Formula & Space group & System & Functional & Ionisation energy [eV] \\
\hline
cubic FrTlCl$_{3}$ (110) surface & Fm$\bar{3}$m & 15.6 Å thick film & r2SCAN+D4 & 6.21 \\